Simulation summary

compound, system, functional, remark, result
amorphous InGaZnO4 (cooled at 3 K/ps), "O atom (bonded to 1 In, 1 Ga and 1 Zn; 3.76 Å from the defect) at interstitial H (charge -1; as a hydroxyl; nearest metals Zn at 2.3 Å, Zn at 2.5 Å, In at 2.6 Å, In at 2.6 Å and Ga at 3.0 Å)", r2SCAN meta-GGA, "such values missed their lab check; a learned potential made the glass; it may ionize in a larger cell; metals trap two of the electrons, and in HSE06 such forms are almost never as stable as charge +1", C_Q (e²qQ/h) of ¹⁷O 4.63 MHz; ηQ 0.85
a-Ga-Zn-O (cation ratio Ga:Zn = 1:1), "O atom (bonded to 2 Ga and 1 Zn; 3.41 Å from the defect) at an O vacancy holding one H (charge +1; as H on metal; the missing O was bonded to 2 Ga and 2 Zn; nearest metals Zn at 1.6 Å, Zn at 1.9 Å, Ga at 3.1 Å, Zn at 3.1 Å and Ga at 3.2 Å)", r2SCAN meta-GGA, such values missed their lab check; a learned potential made the glass; includes a lasting rearrangement of the glass, C_Q (e²qQ/h) of ¹⁷O 5.14 MHz; ηQ 0.38
amorphous In-Ga-Zn-O (In:Ga:Zn = 2:1:1), "O atom (bonded to 1 In and 2 Ga; to 1 In, 2 Ga and 1 Zn without the defect; 2.02 Å from the defect) at an O vacancy (charge +2; the missing O was bonded to 2 In, 1 Ga and 1 Zn; nearest metals Zn at 2.2 Å, Ga at 2.4 Å, In at 2.4 Å, In at 2.6 Å and Zn at 3.5 Å)", LAK on r2SCAN geometries, such values missed their lab check; a learned potential made the glass, C_Q (e²qQ/h) of ¹⁷O 4.78 MHz
amorphous Ga2O3, "O atom (bonded to 3 Ga; 3.96 Å from the defect) (the higher in coupling of 2 such) at an O vacancy (charge +2; the missing O was bonded to 3 Ga; nearest metals Ga at 1.7 Å, Ga at 2.0 Å, Ga at 2.0 Å, Ga at 3.0 Å and Ga at 3.5 Å)", HSE06 on r2SCAN geometries, such values missed their lab check; a learned potential made the glass; includes a lasting rearrangement of the glass, C_Q (e²qQ/h) of ¹⁷O 7.52 MHz
a-In-Ga-O (cation ratio In:Ga = 1:5), "O atom (bonded to 3 Ga; 3.57 Å from the defect) at interstitial H (charge -1; as a hydroxyl; nearest metals Ga at 2.4 Å, Ga at 2.7 Å, In at 2.7 Å, Ga at 2.9 Å and Ga at 3.6 Å)", r2SCAN meta-GGA, "such values missed their lab check; a learned potential made the glass; metals trap two of the electrons, and in HSE06 such forms are almost never as stable as charge +1; includes a lasting rearrangement of the glass", C_Q (e²qQ/h) of ¹⁷O 4.42 MHz; ηQ 0.56
amorphous In-Ga-Zn-O (In:Ga:Zn = 10:1:1), "O atom (bonded to 4 In; 3.96 Å from the defect) at an O vacancy holding one H (charge -1; as H on metal; the missing O was bonded to 3 In; nearest metals In at 2.1 Å, In at 2.1 Å, In at 3.1 Å, In at 3.6 Å and Ga at 3.7 Å)", r2SCAN meta-GGA, "such values missed their lab check; a learned potential made the glass; it may ionize in a larger cell; metals trap two of the electrons, and in HSE06 such forms are almost never as stable as charge +1; includes a lasting rearrangement of the glass", C_Q (e²qQ/h) of ¹⁷O 1.61 MHz; ηQ 0.52
a-Ga-Zn-O (cation ratio Ga:Zn = 5:1), "O atom (bonded to 3 Ga; 3.62 Å from the defect) at an O vacancy (charge +2; the missing O was bonded to 4 Ga; nearest metals Ga at 1.9 Å, Ga at 2.1 Å, Ga at 2.2 Å, Ga at 2.4 Å and Ga at 3.6 Å)", LAK on r2SCAN geometries, such values missed their lab check; a learned potential made the glass, C_Q (e²qQ/h) of ¹⁷O 5.45 MHz
amorphous In-Ga-Zn-O (In:Ga:Zn = 1:4:1), "O atom (bonded to 1 In and 2 Ga; 3.39 Å from the defect) at interstitial H (charge +1; as a hydroxyl; nearest metals In at 2.4 Å, Ga at 2.5 Å, Ga at 2.6 Å, Ga at 2.8 Å and Ga at 3.0 Å)", HSE06 on r2SCAN geometries, such values missed their lab check; a learned potential made the glass, C_Q (e²qQ/h) of ¹⁷O 6.54 MHz
amorphous In-Ga oxide (In:Ga = 2:1), "O atom (bonded to 2 In and 1 Ga; 3.82 Å from the defect) at an O vacancy holding two H (charge 0; as two H on metals; the missing O was bonded to 3 In and 1 Ga; nearest metals Ga at 1.9 Å, In at 2.2 Å, In at 2.3 Å, In at 2.5 Å and In at 3.4 Å)", r2SCAN meta-GGA, such values missed their lab check; a learned potential made the glass, C_Q (e²qQ/h) of ¹⁷O 5.19 MHz; ηQ 0.25
amorphous In-Ga-Zn-O (In:Ga:Zn = 1:1:2), "O atom (bonded to 1 In and 3 Zn; 2.69 Å from the defect) at an O vacancy holding two H (charge 0; as two H on metals; the missing O was bonded to 1 In and 3 Zn; nearest metals Zn at 1.8 Å, In at 2.1 Å, Zn at 2.1 Å, Zn at 2.6 Å and Zn at 3.5 Å)", HSE06 on r2SCAN geometries, such values missed their lab check; a learned potential made the glass, C_Q (e²qQ/h) of ¹⁷O -1.53 MHz
a-In-Ga-O (cation ratio In:Ga = 3:1), "O atom (bonded to 4 In; 3.49 Å from the defect) at an O vacancy (charge 0; the missing O was bonded to 3 In and 1 Ga; nearest metals Ga at 1.6 Å, In at 1.9 Å, In at 2.4 Å, In at 2.5 Å and In at 3.7 Å)", HSE06 on r2SCAN geometries, such values missed their lab check; a learned potential made the glass, C_Q (e²qQ/h) of ¹⁷O 1.72 MHz
a-In-Zn-O (cation ratio In:Zn = 1:1), "O atom (bonded to 4 Zn at 1.94 to 1.97 Å), defect-free, melt-quenched sample 1", r2SCAN meta-GGA, such values missed their lab check; a learned potential made the glass, C_Q (e²qQ/h) of ¹⁷O 1.97 MHz; ηQ 0.68